Computed values

[PBEsol] (11-20)-oriented CdEuPb surface (P63mc), d_slab = 10.0 Å: net magnetization = 2.34 μB per atom
[PBEsol] (001)-oriented CoRh8 surface (I4/mmm), d_slab = 7.5 Å (remark: not the ground state): net magnetization = 0.33 μB per atom